r²SCAN+rVV10 gives Au₂Sn₂Sb [No. 9] an E_f of -0.03 eV atom⁻¹. r²SCAN+rVV10 gives C12H10Cl2N2Zn [P-1] a Pugh ratio (K/G) of 1.91, a speed of sound (longitudinal) of 3.57 km s⁻¹, a transverse wave speed cT of 1.99 km s⁻¹, an average sound velocity of 2.21 km s⁻¹, a Debye temperature of 298 K and a minimum lattice thermal conductivity κ_min of 0.86 W m⁻¹ K⁻¹.